InGaZnO4 (amorphous, low density, 5.53 g/cm³), In atom (bonded to 5 O; 3.92 Å from the defect) at an O vacancy holding one H (charge -1; as H on metal; the missing O was bonded to 1 Ga and 2 Zn; nearest metals Ga at 1.8 Å, Zn at 2.1 Å, Zn at 2.6 Å, In at 2.9 Å and Ga at 3.1 Å) by DFT (r2SCAN) (remark: not checked against measurements; a learned potential made the glass; the structure isn't a minimum in HSE06; it may ionize in a larger cell; metals trap two of the electrons, and in HSE06 such forms are almost never as stable as charge +1; includes a lasting rearrangement of the glass; without the cell's charged background, about 0.2 eV higher per unit of positive charge; with the core hole its sign may differ) => ΔE_B(In 1s, initial state) with respect to the pristine-film In average 0.38 eV, initial-state chemical shift of the In 1s XPS binding energy from the same atom's defect-free value 0.05 eV